Formula	System	Functional	Remark	Core-level Sb 3d5/2 binding-energy shift (relative to Sb bonded to 3 Br in gaseous SbBr3, after adding the adsorbate-free surface's work function) [eV]	Initial-state part of the Sb 3d5/2 shift (relative to Sb bonded to 3 Br in gaseous SbBr3, after adding the adsorbate-free surface's work function) [eV]	Final-state (screening) part of the Sb 3d5/2 shift (relative to Sb bonded to 3 Br in gaseous SbBr3, after adding the adsorbate-free surface's work function) [eV]
bare Cu(111)	Sb atom (bonded to 3 Cu of the surface) of reacted SbBr3 (split into Sb (on Cu) and 3 × Br (on Cu)), coverage 1.14 per nm²	r²SCAN ΔSCF on r²SCAN+rVV10 geometries	not checked against measurements; other products may be lower	-5.47	-2.07	-3.40